Calculated properties

Q: What does r2SCAN give for B2Na4O5 [C2/c]?
A: The bulk modulus is 58 GPa.

Q: What does r2SCAN+U give for Mg2V4O9 [C2/c]?
A: The net moment is 0.00 μB per atom.

Task: estimate the r2SCAN result for MnCoGa [P-3m1].
Answer: shear modulus 65 GPa and Young's modulus 168 GPa

Task: estimate the r2SCAN result for the (120) surface of GeSiTh3 [Cmmm].
Answer: surface energy 1.37 J/m²